Simulation summary

Al4 Cu1 Ru1 in #123, neutral $\mathrm{Vac_{Cu}}$ defect, 24-atom simulation cell, with respect to the elemental phases; PET-MAD-S 1.6 (machine-learned potential); E$_{f}$ 1.38 eV